Computed values

* CH3 on Ru(10-15), 1.35 nm² cell: rev-vdW-DF2 (remark: the surface itself rearranges; a forced packing, past saturation) work function (14.8 per nm²) 4.51 eV, mean Bader charge per adsorbate (14.8 per nm²) -0.24 e
* non-crystalline In–Ga–Zn oxide with [In]:[Ga]:[Zn] = 1:2:1, O atom (bonded to 1 In and 3 Zn; 3.28 Å from the defect) at an O vacancy holding one H (charge -1; as H on metal; the missing O was bonded to 1 In, 1 Ga and 1 Zn; nearest metals In at 2.0 Å, Zn at 2.1 Å, Ga at 2.6 Å, Ga at 3.2 Å and Zn at 3.5 Å): LAK on r²SCAN geometries (remark: such values missed their lab check; a learned potential made the glass; metals trap two of the electrons, and in HSE06 such forms are almost never as stable as charge +1; includes a lasting rearrangement of the glass) quadrupole coupling C_Q of ¹⁷O -1.50 MHz
* substitutional copper on an tantalum site in a-Ru37Ta37N26, mean over sites: PBEsol on r²SCAN geometries (remark: not checked against measurements; a learned potential made the glass; only 2 sites gave a value) substitution energy (against bulk Cu and bulk Ta) 2.39 eV
* gas-phase dissociative attachment (e + IrF3(OH) → OH + IrF3⁻): B2GP-PLYP-D3(BJ)//ωB97X-D3(BJ) (remark: not checked against measurements; a ground state's spin is unsure) thermochemical threshold energy at 0 K 0.30 eV
* SH/H-terminated Ge(100)-(2×1), one of each per dimer, with all SH groups on the same side of the dimer row, reaction S-H* + SiMe3(NMe2) → S-SiMe3* + HNMe2 (first ligand exchange), 1.28 nm² cell: r²SCAN+rVV10 zero-point correction to the adsorption energy before reaction 0.00 eV, zero-point correction to the reaction energy (from the separated reactants to the separated products) 0.12 eV
* (111)-oriented silicon in which every top surface atom carries one H atom, etch step (*Si)GeH2(OH) + H2O(g) → *SiH + GeH2(OH)2(g) (H2O breaking the last Ge-Si back bond), 1.15 nm² cell: r²SCAN+rVV10 (remark: not checked against measurements; the reference surface relaxed to a lower form) adsorption energy before reaction (negative if bound) -0.36 eV, reaction energy (from the separated reactants to the separated products) 0.13 eV, reaction energy (from the separated reactants to the adsorbed products, before desorption) -0.03 eV, desorption energy of the gaseous product 0.16 eV
* unsupported (10-10) nanosheet of 6 cation layers taken from the wurtzite polymorph of GaN (P6_3mc), at -2% biaxial strain, bare: r²SCAN+rVV10 (remark: not checked against measurements) mean bond length in cation layer 1 (counted from the surface, mean of both faces) 1.890 Å, mean bond length in cation layer 2 (counted from the surface, mean of both faces) 1.932 Å, mean bond length in cation layer 3 (counted from the surface, mean of both faces) 1.931 Å
* bare Mo(110) versus amorphous Al2O3 with 7.2 F per nm², initial uptake of MoOCl4 with no inhibitor, precursor at 10 Pa: transition-state theory on rev-vdW-DF2//r²SCAN+rVV10 (no better than guessing on published processes) (remark: this method missed its lab check on sticking probabilities; first steps on ideal surfaces, not a film's selectivity; one patch of a glass that a learned potential made; the limits are for a further step that takes 1 s or no time; the slab has a lower form; this approach missed its lab check on selectivity; uptake on Mo(110) may be too high) lower limit of log10 of the uptake rate on Mo(110) over that on fluorinated Al2O3 (250 °C) 2.1, lower limit of log10 of the uptake rate on Mo(110) over that on fluorinated Al2O3 (400 °C) 2.8, lower limit of log10 of the uptake rate on Mo(110) over that on fluorinated Al2O3 (550 °C) 3.2, upper limit of log10 of the uptake rate on Mo(110) over that on fluorinated Al2O3 (250 °C) 11.0, upper limit of log10 of the uptake rate on Mo(110) over that on fluorinated Al2O3 (400 °C) 12.7, upper limit of log10 of the uptake rate on Mo(110) over that on fluorinated Al2O3 (550 °C) 13.7
* α-quartz silica (space group P3_221, #154), F_O, in its lowest form at each charge: HSE06 hybrid DFT (remark: not checked against measurements) lowest principal value of the elastic dipole (positive if it expands the crystal) (charge +1, Fermi level at the valence band top) -2.2 eV, middle principal value of the elastic dipole (positive if it expands the crystal) (charge +1, Fermi level at the valence band top) -0.2 eV, highest principal value of the elastic dipole (positive if it expands the crystal) (charge +1, Fermi level at the valence band top) 0.6 eV
* carbon (space group Fd-3m, #227), Va_C-Al_C pair, in its lowest form at each charge: r2SCAN meta-GGA lowest principal value of the elastic dipole (positive if it expands the crystal) (charge 0) -7.8 eV, middle principal value of the elastic dipole (positive if it expands the crystal) (charge 0) 20.6 eV, highest principal value of the elastic dipole (positive if it expands the crystal) (charge 0) 27.3 eV
* gas-phase reaction Si(CH3)3(N(CH3)2) + Si(OH)2(OSiH3)2 → Si(CH3)3(OSi(OH)(OSiH3)2) + HN(CH3)2, second reactant: a molecular model of a geminal silanol; surface modeled: silica: ωB97X-D3(BJ) Si-N distance (reacting bond in the first reactant) 1.74 Å, Si-N Mayer bond order (reacting bond in the first reactant) 1.07, Hirshfeld charge on the Si in the first reactant 0.41 e, H-O distance (reacting bond in the second reactant) 0.96 Å, H-O Mayer bond order (reacting bond in the second reactant) 0.93
* polar orthorhombic (Pca21) ZrO2 with 12.5% Ce on the cation sites, the dopants filling adjacent cation planes in turn, normal to the b axis, stress-free, Zr28Ce4O64 cell: r²SCAN+rVV10 volume per cation site 34.87 Å³, mean polar displacement of the anions from their fluorite sites 0.257 Å
* gaseous Ir(OAc)2, name: bis(acetato)iridium: ωB97M-V without VV10//ωB97X-D3(BJ) dipole moment 0.01 D
* gas-phase ion-pair formation e⁻ + Sn(iPr)(NMe2) → Sn(NMe2)⁺ + iPr⁻ + e⁻: PBE0-D3(BJ)//ωB97X-D3(BJ) (remark: not checked against measurements) thermochemical threshold energy at 0 K 8.71 eV
* SiCl3CH3(a) → SiCl2CH3(a) + Cl(a) on the Ir(111) facet: harmonic transition-state theory on optB88-vdW//rev-vdW-DF2 (remark: the same calculation in rev-vdW-DF2 missed its lab check on barriers) log10 of the forward rate constant in s⁻¹ (200 °C) 6.4, log10 of the forward rate constant in s⁻¹ (300 °C) 7.4, log10 of the forward rate constant in s⁻¹ (400 °C) 8.1, log10 of the backward rate constant in s⁻¹ (300 °C, per site at unit coverages) -2.5, log10 of the reaction probability per collision from the gas (300 °C) -3.6
* gas-phase dissociation SiEtCl2⁺ → SiCl2 + C2H5⁺: ωB97M-V//ωB97X-D3(BJ) (remark: not checked against measurements) dissociation energy at 0 K 2.72 eV
* gaseous Zn(NCO)2, name: bis(isocyanato)zinc: ωB97M-V without VV10//ωB97X-D3(BJ) (remark: not checked against measurements) mean static electronic polarizability 9.44 Å³
* HfO2 with the monoclinic P21/c structure and 25% cationic substitution by Zr, stress-free, one quasi-random Hf24Zr8O64 cell: r²SCAN+rVV10 shortest edge of the pseudocubic cell 5.100 Å, middle edge of the pseudocubic cell 5.196 Å, longest edge of the pseudocubic cell 5.268 Å
* a-InGaZnO4 (cooling rate 3 K/ps), H atom (of a hydroxyl; nearest O at 0.972 and 1.93 Å; its O has Ga at 1.94 Å (which has 6 O), Ga at 2.07 Å (5 O), Zn at 2.50 Å (5 O)) at interstitial H (charge -1; as a hydroxyl; nearest metals Ga at 2.4 Å, Ga at 2.5 Å, Zn at 2.5 Å, Ga at 2.6 Å and In at 2.7 Å): LAK on r²SCAN geometries (remark: such values missed their lab check, which had only other elements; a learned potential made the glass; metals trap two of the electrons, and in HSE06 such forms are almost never as stable as charge +1; includes a lasting rearrangement of the glass) quadrupole coupling C_Q of ²H 0.267 MHz, field-gradient asymmetry η 0.03
* organosilicate glass (SiCOH) with one methyl group to three Si (modelled as Si30C10O55H30), one He atom, at one cell's lowest site, centred 2.74 Å from the nearest atom of the undisturbed glass, closest contact He to H 2.76 Å, at rest: r²SCAN+rVV10 (remark: the glass is a bond-switching model) harmonic wavenumber of the guest with the glass held still (highest mode) 70 cm-1
* hydrogenated amorphous carbon (a-C:H) with 36% H (modelled as C96H54), one H2O molecule, at one cell's lowest site, centred 2.55 Å from the nearest atom of the undisturbed glass, closest contact H to H 2.18 Å, at rest: r²SCAN+rVV10 (remark: the glass is a bond-switching model; for the intact gas, which may also react with the glass) harmonic wavenumber of the guest with the glass held still (highest mode) 3760 cm-1, harmonic wavenumber of the guest with the glass held still (2nd highest mode) 3670 cm-1, harmonic wavenumber of the guest with the glass held still (3rd highest mode) 1610 cm-1, harmonic wavenumber of the guest with the glass held still (4th highest mode) 410 cm-1, harmonic wavenumber of the guest with the glass held still (5th highest mode) 360 cm-1, harmonic wavenumber of the guest with the glass held still (6th highest mode) 240 cm-1
* orthorhombic antipolar ZrO2 (space group No. 61, Pbca) containing gallium on 6.25% and tantalum on 6.25% of its cation sites, stress-free, one quasi-random Zr28Ga2Ta2O64 cell: GGA-PBEsol (remark: not checked against measurements) shortest edge of the pseudocubic cell 4.996 Å, middle edge of the pseudocubic cell 5.051 Å, longest edge of the pseudocubic cell 5.222 Å
* gaseous Ir(SiH3)⁻, doublet, anion of: (silyl)iridium: ωB97X-D3(BJ) Hirshfeld charge on the Ir atom -0.56 e, Hirshfeld charge on the silyl ligand -0.44 e, Hirshfeld spin population on the Ir atom 1.01, Hirshfeld spin population on the silyl ligand -0.01
* Hf3Ni2Si3 (space group Cmcm, #63), r2SCAN structure, axes a < b < c: LAK + Boltzmann transport with a constant mean free path (remark: not checked against measurements) transverse orbital magnetoresistance Δρ/ρ (averaged over three axes, with field times mean free path at 100 T nm) 1.3 %, transverse orbital magnetoresistance Δρ/ρ (averaged over three axes, with field times mean free path at 1000 T nm) 23 %, longitudinal orbital magnetoresistance Δρ/ρ (averaged over three axes, with field times mean free path at 100 T nm) 0.55 %, longitudinal orbital magnetoresistance Δρ/ρ (averaged over three axes, with field times mean free path at 1000 T nm) 9.9 %
* HfAl (space group Cmcm, #63), Va_Al: RPBE (remark: the same calculation in r2SCAN missed its lab check on diffusion in compounds) migration barrier (along a) 1.59 eV, activation energy of diffusion, formation plus migration (along a, stoichiometric crystal at 300 °C) 3.60 eV, migration barrier (along c) 0.89 eV, activation energy of diffusion, formation plus migration (along c, stoichiometric crystal at 300 °C) 2.89 eV
* the reaction Sc(MeCp)3* → Sc(MeCp)2* + (MeCp)* on Al/Sc-terminated Al3Sc(111): optB88-vdW//rev-vdW-DF2 (remark: this method puts whole depositions too far uphill) reaction energy (each species adsorbed separately) -0.67 eV
* the reaction cyclo[CH(SiCl)CHCHCHCH]* → cyclo[CH(Si)CHCHCHCH]* + Cl* on Si-terminated IrSi(011) (axes b < a < c): optB88-vdW//rev-vdW-DF2 (remark: not checked against measurements) reaction energy (each species adsorbed separately) -0.04 eV
* B-tantalum pentoxide (space group C2/c, #15), Ge_Ta: r2SCAN meta-GGA unpaired electrons (charge +1) 0.0, unpaired electrons (charge 0) 1, unpaired electrons (charge -1) 0.0, unpaired electrons (charge -3) 0.0, local moment on the Ge atom (charge 0, in its PAW sphere) -0.01 μB
* aqueous conversion of [Zr(C3H4O3)(OH)2(H2O)3] (distorted pentagonal bipyramidal, singlet, ligand bound by 1 alcohol O and 1 carboxyl O) to [Zr(C3H5O3)(OH)3(H2O)] (octahedral, singlet, ligand bound by 1 alcohol OH and 1 carboxyl O, protonated at coordinated alcohol O), balanced by liquid water; ligand, in any protonation state: L-lactate: ωB97M-V/SMD//B3LYP-D4 with no outer waters (remark: not checked against measurements) standard Gibbs energy change at 25 °C -12.9 kJ/mol
* intermediate species in the vapor-phase oxidative addition Co(CO)2(NO) + Si2H6 → Co(SiH3)2(CO)2(NO), singlet, with both the old and the new bonds: PW6B95-D3(BJ)//ωB97X-D3(BJ) (remark: not checked against measurements; spin-contaminated) enthalpy at 298 K relative to the separated reactants -49.2 kJ/mol
* 180° polarization domain wall on (10-10) in wurtzite-structure Al0.833Ca0.083Hf0.083N, the zigzag inversion boundary IDB*, one random arrangement of 216 sites: r²SCAN+rVV10 mean bond length of Al (inside a domain) 1.909 Å, mean bond length of Ca (inside a domain) 2.263 Å, mean bond length of Hf (inside a domain) 2.068 Å, mean bond length of Al (at the wall) 1.901 Å, mean bond length of Ca (at the wall) 2.279 Å, mean bond length of Hf (at the wall) 2.099 Å
* amorphous Ga-Zn-O with Ga:Zn = 2:1, O atom (neighbours Ga at 1.89 Å (which has 4 O), Ga at 1.91 Å (4 O), Ga at 1.96 Å (4 O); 1.65 Å from the defect) at an O vacancy (charge +1; the missing O was bonded to 3 Ga; nearest metals Ga at 1.6 Å, Ga at 1.8 Å, Ga at 1.9 Å, Ga at 3.3 Å and Zn at 3.5 Å): r2SCAN meta-GGA (remark: not checked against measurements; a learned potential made the glass; it may ionize in a larger cell; this form is never the stable one in HSE06) isotropic ¹⁷O hyperfine coupling -145 MHz, principal ¹⁷O hyperfine value (smallest in size) -135 MHz, principal ¹⁷O hyperfine value (middle in size) -136 MHz, principal ¹⁷O hyperfine value (largest in size) -163 MHz